{"compound": "potassium bismuth arsenide K₆BiAs", "space_group": "P4/mmm", "method": "PBE", "shear modulus (Hill average) [GPa]": 6.35, "Young's modulus (Hill average) [GPa]": 16.31, "elastic constant C11 [GPa]": 25.76, "elastic constant C12 [GPa]": 1.03, "elastic constant C13 [GPa]": 11.12}
{"compound": "yttrium scandium arsenide YSc₃As₄", "space_group": "R3̄m", "method": "PET-OMAD-S (machine-learned potential)", "shear modulus (Hill average) [GPa]": 51.56, "Young's modulus (Hill average) [GPa]": 128.2, "elastic constant C11 [GPa]": 147.4, "elastic constant C12 [GPa]": 42.67, "elastic constant C13 [GPa]": 58.38, "elastic constant C33 [GPa]": 133.4}
{"compound": "Al₄P₃N", "space_group": "P4̄3m", "method": "PET-MAD-S 1.6 (machine-learned potential)", "shear modulus (Hill average) [GPa]": 62.27, "Young's modulus (Hill average) [GPa]": 155.7, "elastic constant C11 [GPa]": 159.2, "elastic constant C12 [GPa]": 75.93, "elastic constant C44 [GPa]": 81.54, "Poisson's ratio (Hill average)": 0.250}
{"compound": "chromium aluminum niobium telluride Cr₂AlNbTe₆", "space_group": "R3", "method": "PET-OMat-S (machine-learned potential)", "shear modulus (Hill average) [GPa]": 26.12, "Young's modulus (Hill average) [GPa]": 63.47, "elastic constant C11 [GPa]": 78.93, "elastic constant C12 [GPa]": 31.72, "elastic constant C13 [GPa]": 23.85, "elastic constant C33 [GPa]": 40.23}
{"compound": "CsSr₂AsI₂", "space_group": "P6̄m2", "method": "PET-MAD-S 1.6 (machine-learned potential)", "shear modulus (Hill average) [GPa]": 7.98, "Young's modulus (Hill average) [GPa]": 21.27, "elastic constant C11 [GPa]": 26.29, "elastic constant C12 [GPa]": 18.13, "elastic constant C13 [GPa]": 16.46, "elastic constant C33 [GPa]": 38.48}
{"compound": "tantalum niobium nitride Ta₅NbN₆", "space_group": "Pmm2", "method": "PET-OMAD-S (machine-learned potential)", "shear modulus (Hill average) [GPa]": 199.0, "Young's modulus (Hill average) [GPa]": 492.4, "Poisson's ratio (Hill average)": 0.237, "longitudinal speed of sound in a polycrystal [km/s]": 6.408, "transverse speed of sound in a polycrystal [km/s]": 3.761, "elastic Debye temperature [K]": 564.4}
{"compound": "α-NaFeO2-type SrHfN₂", "method": "PBEsol", "shear modulus (Hill average) [GPa]": 123.7, "Young's modulus (Hill average) [GPa]": 298.8, "elastic constant C11 [GPa]": 342.7, "elastic constant C12 [GPa]": 83.55, "elastic constant C13 [GPa]": 78.81}
{"compound": "C15 HfZn₂", "space_group": "Fd3̄m", "method": "PET-OMat-S (machine-learned potential)", "shear modulus (Hill average) [GPa]": 65.03, "Young's modulus (Hill average) [GPa]": 163.1, "elastic constant C11 [GPa]": 190.2, "elastic constant C12 [GPa]": 70.31, "elastic constant C44 [GPa]": 68.65}